{"formula": "α-quartz SiO2", "case": "Cr at the Si position (Cr_Si), defect charge +1, electron spin 1/2, point symmetry ~C2", "xc": "PBEsol on HSE06 geometries", "total spin population on the Cr atoms [electrons]": 0.86, "total spin population on the O atoms [electrons]": 0.12, "total spin population on the Si atoms [electrons]": 0.02}